Calculated properties

Gd2TiO5 (Pnma), at 300 K by r2SCAN meta-GGA => a-axis lattice thermal conductivity 5.2 W m-1 K-1, LTC along the b-axis 9.4 W m-1 K-1, κ$_{L}$ along c 5.5 W m-1 K-1
triclinic CaRuO$_{4}$ (P$\bar{1}$, triclinic), T/K = 300 by r2SCAN meta-GGA => lattice thermal conductivity κ$_{L}$ 3.0 W m-1 K-1, lattice thermal conductivity κ$_{l}$ in the absence of isotopic disorder 3.1 W m-1 K-1, κ$_{lat}$ (grain size 100 nm) 2.5 W m-1 K-1, lattice heat diffusivity 1.2 mm²/s, constant-volume volumetric heat capacity ρc_v 2.50 MJ/(m³ K), heat-capacity-weighted anharmonic linewidth (% of frequency) 2.9
AsP5 (Cm), at 600 K by r2SCAN+rVV10 => a-axis lattice thermal conductivity 1.7 W m-1 K-1, LTC along the b-axis 22 W m-1 K-1, κ$_{L}$ along c 2.9 W m-1 K-1
GaPSe3S (P1), at 300 K by r2SCAN+rVV10 => a-axis lattice thermal conductivity 3.8 W m-1 K-1, LTC along the b-axis 3.8 W m-1 K-1, κ$_{L}$ along c 4.7 W m-1 K-1
1T-Li$_{2}$MnO$_{2}$, T/K = 300 by r2SCAN+U => lattice thermal conductivity κ$_{L}$ 7.3 W m-1 K-1, lattice thermal conductivity κ$_{l}$ in the absence of isotopic disorder 7.3 W m-1 K-1, κ$_{lat}$ (grain size 100 nm) 5.3 W m-1 K-1, lattice heat diffusivity 2.1 mm²/s, constant-volume volumetric heat capacity ρc_v 3.41 MJ/(m³ K), heat-capacity-weighted anharmonic linewidth (% of frequency) 3.7
trigonal Ti$_{6}$O (P$\bar{3}$1m, trigonal), T/K = 600 by r2SCAN meta-GGA (remark: metallic, and in good metals electrons carry most of the heat; by r2SCAN, their part is 11 W/(m K) at 300 K; the lattice part leaves out scattering by electrons, so may be too high) => a-axis lattice thermal conductivity 6.8 W m-1 K-1, LTC along the b-axis 6.8 W m-1 K-1, κ$_{L}$ along c 8.6 W m-1 K-1
TlBa3US6 (R-3c), at 600 K by r2SCAN+rVV10 => lattice thermal conductivity κ$_{L}$ 0.62 W m-1 K-1, lattice thermal conductivity κ$_{l}$ in the absence of isotopic disorder 0.62 W m-1 K-1, κ$_{lat}$ (grain size 100 nm) 0.55 W m-1 K-1, lattice heat diffusivity 0.44 mm²/s, constant-volume volumetric heat capacity ρc_v 1.41 MJ/(m³ K), heat-capacity-weighted anharmonic linewidth (% of frequency) 6.8
cubic CrAsSe (P2$_{1}$3, cubic), T/K = 600 by r2SCAN meta-GGA => lattice thermal conductivity κ$_{L}$ 9.3 W m-1 K-1, lattice thermal conductivity κ$_{l}$ in the absence of isotopic disorder 9.5 W m-1 K-1, κ$_{lat}$ (grain size 100 nm) 5.8 W m-1 K-1, lattice heat diffusivity 4.4 mm²/s, constant-volume volumetric heat capacity ρc_v 2.12 MJ/(m³ K), heat-capacity-weighted anharmonic linewidth (% of frequency) 0.90
trigonal K$_{2}$Sn$_{2}$Si$_{2}$O$_{7}$ (P$\bar{3}$m1, trigonal), T/K = 600 by r2SCAN meta-GGA => lattice thermal conductivity κ$_{L}$ 1.9 W m-1 K-1, lattice thermal conductivity κ$_{l}$ in the absence of isotopic disorder 2.0 W m-1 K-1, κ$_{lat}$ (grain size 100 nm) 1.7 W m-1 K-1, lattice heat diffusivity 0.82 mm²/s, constant-volume volumetric heat capacity ρc_v 2.39 MJ/(m³ K), heat-capacity-weighted anharmonic linewidth (% of frequency) 5.5
NiAu2F8 (P21/c), at 300 K by r2SCAN+U => lattice thermal conductivity κ$_{L}$ 1.9 W m-1 K-1, lattice thermal conductivity κ$_{l}$ in the absence of isotopic disorder 1.9 W m-1 K-1, κ$_{lat}$ (grain size 100 nm) 1.5 W m-1 K-1, lattice heat diffusivity 0.77 mm²/s, constant-volume volumetric heat capacity ρc_v 2.50 MJ/(m³ K), heat-capacity-weighted anharmonic linewidth (% of frequency) 3.3
Al2SeS2 (C2/m), at 300 K by r2SCAN+rVV10 => lattice thermal conductivity κ$_{L}$ 4.4 W m-1 K-1, lattice thermal conductivity κ$_{l}$ in the absence of isotopic disorder 4.5 W m-1 K-1, κ$_{lat}$ (grain size 100 nm) 3.5 W m-1 K-1, lattice heat diffusivity 2.6 mm²/s, constant-volume volumetric heat capacity ρc_v 1.69 MJ/(m³ K), heat-capacity-weighted anharmonic linewidth (% of frequency) 2.2
hexagonal iron(III) iodate (P6$_{3}$, hexagonal), T/K = 600 by r2SCAN meta-GGA => lattice thermal conductivity κ$_{L}$ 0.96 W m-1 K-1, lattice thermal conductivity κ$_{l}$ in the absence of isotopic disorder 0.96 W m-1 K-1, κ$_{lat}$ (grain size 100 nm) 0.89 W m-1 K-1, lattice heat diffusivity 0.38 mm²/s, constant-volume volumetric heat capacity ρc_v 2.54 MJ/(m³ K), heat-capacity-weighted anharmonic linewidth (% of frequency) 6.1
wolframite-type scandium tantalate, T/K = 600 by r2SCAN meta-GGA => lattice thermal conductivity κ$_{L}$ 4.7 W m-1 K-1, lattice thermal conductivity κ$_{l}$ in the absence of isotopic disorder 4.7 W m-1 K-1, κ$_{lat}$ (grain size 100 nm) 3.7 W m-1 K-1, lattice heat diffusivity 1.4 mm²/s, constant-volume volumetric heat capacity ρc_v 3.27 MJ/(m³ K), heat-capacity-weighted anharmonic linewidth (% of frequency) 3.7
NiPtS4 (P2/m), at 300 K by r2SCAN+rVV10 => lattice thermal conductivity κ$_{L}$ 56 W m-1 K-1, lattice thermal conductivity κ$_{l}$ in the absence of isotopic disorder 58 W m-1 K-1, κ$_{lat}$ (grain size 100 nm) 21 W m-1 K-1, lattice heat diffusivity 29 mm²/s, constant-volume volumetric heat capacity ρc_v 1.95 MJ/(m³ K), heat-capacity-weighted anharmonic linewidth (% of frequency) 0.27
spinel CdCr2S4 (Fd-3m), at 300 K by r2SCAN meta-GGA => lattice thermal conductivity κ$_{L}$ 13 W m-1 K-1, lattice thermal conductivity κ$_{l}$ in the absence of isotopic disorder 13 W m-1 K-1, κ$_{lat}$ (grain size 100 nm) 6.3 W m-1 K-1, lattice heat diffusivity 6.9 mm²/s, constant-volume volumetric heat capacity ρc_v 1.89 MJ/(m³ K), heat-capacity-weighted anharmonic linewidth (% of frequency) 0.59
CsSmSiS4 (P212121), at 300 K by r2SCAN+rVV10 => a-axis lattice thermal conductivity 0.92 W m-1 K-1, LTC along the b-axis 1.6 W m-1 K-1, κ$_{L}$ along c 0.54 W m-1 K-1